DFT results

Calculations on CaGeZn (P6_3/mmc) (in the unit cell of CaZnSi) with HSEsol yield a calculated band gap Eg of 0.00 eV.
With LAK, we obtain for KRhTe2 (R-3m) a V/N of 29.5 Å³ per atom.
With HSE06 hybrid DFT, we obtain for CrNb2 (I4/mcm) an electronic density of states near the Fermi level (within about 0.2 eV) of 0.786 states/eV per atom, a Voigt–Reuss–Hill shear modulus of 33.55 GPa, an isotropic Young's modulus in the Voigt–Reuss–Hill (VRH) scheme of 95.27 GPa, a C11 of 240.5 GPa, a C12 of 181.8 GPa and a C13 of 170.8 GPa.
Calculations on Ag3F7Si (Cm) ((100) biaxial strain, ε = +4.5%) with DFT (PBEsol) (remark: doubtful: a label or description may not fit the structure that was computed) yield a cell parameter a of 7.387 Å, a c of 6.115 Å and a mass per unit volume of 5.298 g cm⁻³.
With N12, we obtain for Ti2VC2Si (P63mc) a calculated band gap Eg of 0.00 eV.
Calculations on CaMgTl2Br5Cl (P1) with r2SCAN meta-GGA yield a maximum zone-centre phonon frequency ω_max of the modelled cell of 266.1 cm^-1 and an enthalpy of mixing ΔH_mix from the R-3 end members CaMgTl2Cl6 and CaMgTl2Br6 of -1.433 meV per atom.
Calculations on Br6K2Th (P-31m) with HSE06+D3(BJ) yield a bulk modulus B0 of 11 GPa.
With DFT (PBEsol), we obtain for Al4GeHfO10 (Amm2) a V/N of 10.5 Å³ per atom.
Calculations on calcium polonide (Fm-3m) with revTPSS yield a V/N of 34.8 Å³ per atom.
Calculations on NTi3 (P6_322) with MACE-MPA-0 (machine-learned potential) yield a V/N of 13.9 Å³ per atom.
With MACE-MPA-0 (machine-learned potential), we obtain for tetragonal diplatinum silicide (remark: doubtful; without LO-TO splitting) an ω_max(Γ) of 304 cm^-1.
With r2SCAN+D3(BJ), we obtain for BiI2PTe2 (Pm) (remark: without LO-TO splitting) an ω_max(Γ) of 288 cm^-1.